Simulation summary

crystal; symmetry; case; method; remark; result
amorphous phase of InGaZnO4 (270 K/ps quench); -; 24 Ga atoms, undefected host, quenched structure no. 6; DFT (r2SCAN); "not checked against measurements; a learned potential made the glass"; "Ga 1s XPS binding energy shift from the all-Ga average (initial-state approximation, mean of the 18 sites coordinated to 4 O) 0.00 eV; Ga 1s XPS binding energy shift from the all-Ga average (initial-state approximation, mean of the 5 sites coordinated to 5 O) 0.02 eV"
the gas-phase ion-pair formation e⁻ + SiMe2(SH) → SiMe(SH)⁺ + CH3⁻ + e⁻; -; -; r²SCAN-D4//ωB97X-D3(BJ); not checked against measurements; thermodynamic energy threshold E_thr at 0 K 10.39 eV
AlCl3 on clean Cu(100); -; adsorbed without dissociation, 0.99/nm²; vdW-DF2; the same calculation in r2SCAN+rVV10 missed its lab check; adsorption energy relative to ½ Al2Cl6 -0.35 eV
(01-12) face of α-AlF3 after addition of one AlF3 formula unit; -; ligand transfer F* + BCl3 → Cl* + BFCl2, which hands Cl to the added Al atom (originally bonded to 5 F), cell area 1.92 nm²; ωB97M-V//r²SCAN+rVV10; not checked against measurements; "E_ads before reaction (negative = bound) -1.05 eV; reaction energy from the separated reactants to the separated products -0.33 eV; final-state energy before desorption, relative to the separated reactants -0.74 eV; reaction energy of the product desorption step 0.42 eV"
clean Ru(0001); -; "trimethylaluminium adsorbed on a full inhibitor layer of bis(dimethylamino)dimethylsilane (bound by SiMe2(NMe2)2 → SiC6H17N2* + ½ H2; 1.9 per nm²), supercell area of 1.57 nm²"; r²SCAN+rVV10; not checked against measurements; molecular adsorption energy (negative if bound) -1.13 eV
amorphous In-Ga-Zn-O (In:Ga:Zn = 2:1:1); -; In atom (bonded to 6 O at 2.09 to 2.53 Å), undefected host, quenched structure no. 2; DFT (r2SCAN); "such values missed their lab check, which had only other elements; a learned potential made the glass"; "quadrupole coupling constant C_Q of ¹¹⁵In -225 MHz; asymmetry η_Q of the quadrupole coupling tensor 0.43"
C2H2 adsorbed on the Si-terminated (10-11) surface of hexagonal MoSi2; -; -; rev-vdW-DF2; -; "adsorption-induced change in zero-point energy 0.12 eV; Bader charge on the adsorbate (net) -1.59 e; work function shift on adsorption at 1 adsorbate per 1.07 nm² -0.27 eV; highest harmonic vibrational frequency of the adsorbate 3029 cm^-1"
freestanding (001)-oriented HfO2 thin film 2 cation layers thick, cut from the ferroelectric orthorhombic Pca2_1 phase; -; polar c axis, 2 H2O adsorbed on each surface per 26 Å² cell, surfaces labeled by the as-cut polarization; HSE06 on r²SCAN+rVV10 geometries; "not checked against measurements; the film left that phase as it relaxed, and what it became depends on the search; sensitive to the arrangement of H"; vacuum level offset ΔE_vac (positive polar face minus negative polar face) 0.00 eV
β-gallium oxide; C2/m, no. 12; chlorine–lithium defect pair (Cl(O)–Li(Ga)), most favourable atomic arrangement for each defect charge; DFT (r2SCAN); not checked against measurements; "algebraically smallest eigenvalue of P_ij, the elastic dipole tensor, in the -1 charge state with E_F at the valence-band edge (positive if the crystal expands) 7.8 eV; P_2 (principal elastic dipole components ordered P_1 ≤ P_2 ≤ P_3, positive = expansive), q = -1, E_F = E_VBM 10.0 eV; largest principal value of the elastic dipole tensor in charge state -1 with the Fermi level at the VBM (positive for lattice expansion) 10.4 eV"
substitutional In at the Ta site 4.2 Å below the Si-terminated TaSi2(10-12) surface; -; -; rev-vdW-DF2; -; "perpendicular height of indium measured from the outermost atoms of the clean surface -4.04 Å; off-site relaxation distance of indium 0.12 Å; shortest d(In–Si) 2.73 Å; shortest d(In–Ta) 3.07 Å; Bader charge on In 0.39 e; maximum host-atom displacement 0.29 Å"
rutile-structured TiO2; -; (001) film with in-plane lattice parameters fixed to those of RhO2, P42/mnm symmetry, ideal rutile axes ordered a ≤ b; DFT-PBEsol; the same calculation in PBEsol on the r2SCAN+rVV10 structure missed its lab check; "high-frequency dielectric constant along a 7.63; ε_∞ along b 7.63; optical-frequency dielectric constant for E ∥ c 8.66"
baddeleyite (zirconia); -; fluorine–nitrogen defect pair (F(O)–N(O)), most favourable atomic arrangement for each defect charge; DD-r²SCAN; not checked against measurements; "relaxation volume ΔV_rel of the -1 charge state, Fermi energy at the valence band edge 6.0 Å^3; relaxation volume ΔV_rel of the -1 charge state, Fermi energy at the conduction band edge 5.7 Å^3"
Ce:Hf0.5Zr0.5O2 in the antipolar Pbca phase, 6.25 cation% Ce; -; epitaxial constraint: polar phase (111), biaxial strain 0%, orientation of lowest energy for this phase, 1 SQS, Hf15Zr15Ce2O64; DFT (LDA); not checked against measurements; "minimum pseudocubic lattice parameter 5.011 Å; intermediate edge length of the pseudocubic cell 5.040 Å; length of the longest pseudocubic cell edge 5.208 Å"
interstitial C at the 52.2° Σ75 asymmetric GB in bcc W with (3 -4 0)/(2 -11 10) planes; -; MLFF-screened site, rank 43 out of 135 counting from the most stable, areal solute concentration 0.66 atoms/nm²; PBEsol + Landauer transport; the same calculation in r2SCAN missed its lab check on pure metals' clean boundaries; "Δγ_GB (specific resistance change from the clean GB) 0.040 fΩ m²; resistance-area product 1.52 fΩ m²; electron reflection coefficient R (mean), (3 -4 0) side incidence 57.2 %; electron reflection coefficient R (mean), (2 -11 10) side incidence 57.8 %; ballistic Landauer conductance per unit area 0.3792 ×10¹⁵ S/m²"
C on B's site beside an adatom of H in free-standing monolayer h-BN; -; -; rev-vdW-DF2; not checked against measurements; binding energy of the complex for neutral pair from neutral constituents (positive means attraction) 3.59 eV
SiHF3* → SiF3* + H* on Ir(211); -; -; optB88-vdW//rev-vdW-DF2; not checked against measurements; reaction energy relative to isolated adsorbed species, without coadsorbate interactions -1.71 eV
gaseous CF3OCHF2; -; name: difluoromethyl trifluoromethyl ether; ωB97X-D3(BJ); -; "minimum Hirshfeld charge on a single F atom -0.08 e; max. Hirshfeld charge on one F atom -0.06 e; sum of Hirshfeld atomic charges in the CH group 0.26 e; Hirshfeld charge on O -0.16 e; q_Hirshfeld of the C atom not bonded to H 0.29 e"
WF6 adsorbate on a clean wurtzite ZnO(10-10) slab; -; adsorbed without dissociation, 0.75/nm²; r²SCAN+rVV10; a bond of the surface opens; "surface distortion energy 2.67 eV; adsorbate preparation energy 3.87 eV; interaction energy of the strained adsorbate and surface in the distortion/interaction analysis -8.69 eV; nonlocal vdW term of the adsorption energy -0.43 eV"
Pt lattice-matched in-plane to an Ir(111) substrate; -; -; DFT-PBEsol; "the same calculation in r2SCAN+rVV10 missed its lab check on wetting; the program warned about an electronic state"; monolayer binding energy per adatom, relative to atoms in vacuum, for the first ML (> 0 if bound) 6.79 eV
elementary step CH2* + O* → CH* + OH* on Mo(110); -; -; harmonic transition-state theory on RPBE//rev-vdW-DF2; -; "log10 of the forward rate constant in s⁻¹ at 200 °C, per site at unit coverages 1.0; log10 of the forward rate constant in s⁻¹ at 300 °C, per site at unit coverages 3.0; log10 of the forward rate constant in s⁻¹ at 400 °C, per site at unit coverages 4.4; log10(k_rev/s⁻¹) at 300 °C, per site at unit coverages 7.0"
AlN(0001), with three F for every four top Al atoms; -; "surface Al atom (bonded to 3 N, and to Cl of the adsorbate; 1.7 Å below the adsorbate-free surface's top heavy atom; one of 2 alike) beside intact adsorbed HfCl4, coverage 1.00 per nm²"; HSE06 ΔSCF on r²SCAN+rVV10 geometries; "its lab check passed, but had no case like this; the slab has an unscreened polarization field; the slab's own field lowers the top's lines by roughly 0.55 eV against the substrate's; its calibration, in a metal, may not carry over; a bond of the surface opens"; Al 2p3/2 core ionization energy (relative to the vacuum level of the surface with no adsorbate, calibrated using one experimental peak) 80.39 eV
cobalt disilicide; Fm-3m, no. 225; freestanding 3.07-nm-thick (111)-oriented thin film, 30 atomic planes, both surfaces ending in Si 0.77 Å above the adjacent Co plane as cut, ordered O overlayer adsorbed on the upper surface at a coverage of 8.2 atoms nm⁻²; RPBE on rescaled r²SCAN geometries; this method missed its lab check on elements' work functions; average work function of the top and bottom surfaces 5.91 eV
hydroxylated α-Al2O3(0001), with 15.3 bridging OH per nm²; -; "Cl atom (in ClHSi; bonded to Si) of the adsorbed product of the step O-H* + O-SiHCl2* → (O)2SiHCl* + HCl (earlier: SiHCl3 binds at O-H and loses Cl as HCl), coverage 0.73 per nm²"; PBEsol ΔSCF on r²SCAN+rVV10 geometries; "its lab check passed, but had no case like this; the product may have lower forms"; Cl 2p3/2 core ionization energy (relative to the vacuum level of the surface with no adsorbate, calibrated using one experimental peak) 203.51 eV
gaseous c-Si6H12; -; name: cyclohexasilane; B2GP-PLYP-D3(BJ)//ωB97X-D3(BJ); not checked against measurements; vertical electron detachment energy of the anion 1.10 eV
metal-ferroelectric-metal stack of (001)-oriented P4mm PbTiO3 and Ir(001) electrodes at zero bias; -; 17 cation planes thick, ending in TiO2, fcc Ir strained to fit the film, abrupt single-domain model; r²SCAN+rVV10; "this method missed its lab check; carriers spilled into the film in r2SCAN+rVV10, so barriers and fields reflect a pinned band edge, not the interface; includes any change in the interface's bonding"; "electron barrier change ΔΦ_n upon polarization switching (away from the electrode minus toward it) 0.89 eV; thick-film-scaled change in the interfacial barrier E_C − E_F on ferroelectric switching (P away from minus toward the electrode) 1.08 eV; effective electrode screening length (λ_eff) 0.052 Å"
SiBr3I(ads) → SiBr3(ads) + I(ads) on Si-terminated tetragonal WSi2(112); -; -; harmonic transition-state theory on rev-vdW-DF2; this method missed its lab check on barriers; "log10(k_rev/s⁻¹) at 300 °C, per site at unit coverages -0.6; log₁₀ of the surface reaction probability per collision from the gas phase at 300 °C 0.0"
ruthenium aluminide; Pm-3m, no. 221; vacancy-mediated migration of platinum, substitutional on the Ru site, paired with V_Ru; DFT (r2SCAN); -; "QTAIM charge of Pt in the ground-state configuration -2.40 e; Pt magnetic moment in the lowest-energy configuration 0.0 μ_B; defect-induced volume change upon relaxation, lowest-energy state -0.6 Å^3; d_min(Pt-Al) in the lowest-energy configuration 2.62 Å; d_min(Pt-Ru) in the lowest-energy configuration 2.95 Å"
aluminum; Fm-3m, no. 225; As_Al at the (111) intrinsic stacking fault; r²SCAN (VASP); -; V_rel (far from the fault) 3.1 Å^3
HfO2 in the tetragonal P42/nmc structure with Y replacing 6.25% of the cations, charge-balanced by vacancies on 1.56% of the O sites; -; zero stress, one Hf30Y2O63 special quasirandom structure (SQS); hybrid DFT (HSE06); "not checked against measurements; the tetragonal cell is distorted, and is tetragonal only on average"; calculated energy band gap (counting any defect levels) 6.06 eV
gas-phase reaction SbMe2(iBu) → SbMe2 + iBu; -; -; ωB97M(2)//PBE0-D3(BJ); -; BDE at 298 K 246.7 kJ/mol
the reaction CH3NH2* → CH3NH* + H* on Mo/N-terminated β-Mo2N(001); -; -; rev-vdW-DF2; -; "length of the breaking N-H bond in the transition state 1.48 Å; magnitude of the imaginary frequency at the transition state in the rigid-slab approximation 1332 cm^-1; Q_ads^TS (Bader, net) -0.41 e; E_ZPE(TS) − E_ZPE(IS) -0.26 eV"
α-cristobalite SiO2(101) with 4.9 single silanols per nm²; -; etch step (*O)3SiF + HF(g) → (*O)2SiF2 + *OH (HF breaking the Si-O back bond, with a neighbouring group of the surface as the proton's relay), 1.63 nm² cell; r²SCAN+rVV10; -; "r(Si-F) at the TS, bond formed 1.73 Å; O-H distance at the transition state (a bond that the reaction forms, shorter of two) 0.98 Å; O-H distance at the transition state (a bond that the reaction forms, longer of two) 1.55 Å; F-H separation at the saddle point (bond broken in the reaction) 2.01 Å; O-H separation at the saddle point (bond broken in the reaction) 1.04 Å; Si-O separation at the saddle point (bond broken in the reaction) 1.71 Å"